compound & system & theory & remark & quadrupole coupling C_Q of ¹⁷O [MHz] \\
\hline
amorphous InGaZnO4 of low density (5.53 g/cm³) & O atom (bonded to 1 In and 2 Zn; 3.83 Å from the defect) at interstitial H (charge +1; as a hydroxyl; nearest metals Ga at 2.5 Å, In at 2.7 Å, In at 2.7 Å, In at 2.8 Å and Zn at 3.1 Å) & LAK on r2SCAN geometries & such values missed their lab check; a learned potential made the glass & 4.21 \\
amorphous oxide with a metal composition of In:Ga:Zn = 1:2:1 & O atom (bonded to 1 In, 1 Ga and 2 Zn; 2.56 Å from the defect) at an O vacancy (charge +2; the missing O was bonded to 1 In, 2 Ga and 1 Zn; nearest metals Ga at 2.4 Å, Zn at 2.5 Å, In at 2.5 Å, Ga at 2.8 Å and Ga at 3.6 Å) & HSE06 on r2SCAN geometries & such values missed their lab check; a learned potential made the glass & 2.67 \\